formula	case	theory	remark	shortest bond length N-C [Å]	longest bond length N-C [Å]
clean (001)-oriented C54 TiSi2 surface	N atom (bonded to 2 C and Hf, and to Ti of the surface; one of 2 alike) of intact adsorbed HfCp(NMe2)3, θ = 0.64 nm⁻²	r2SCAN+rVV10	the thin slab distorts; the surface is metastable, as it has a lower form; partly dissociated, with a bond stretched by over 18%; at best metastable, as a reacted form is lower	1.47	1.48